compound  case  functional  remark  Gibbs energy of the first transition state relative to the separated reactants (Ga-F forms, 25 °C) [kJ/mol]
the aqueous cleavage of the Ga-N bond of Ga(OH)2(H2O)-NHGa(OH)2(H2O) (a cluster model of GaN) by HF2⁻ with NH4⁺  3 further explicit waters, etchant at 1 mol/L, its parts already together, a path on which the metal first binds the new group  ωB97M-V/SMD//B3LYP-D4  this method missed its lab check; includes the metal's uptake of water; the metal may hold too few waters; forms with a further bridge, which can be much lower, were left out  0.0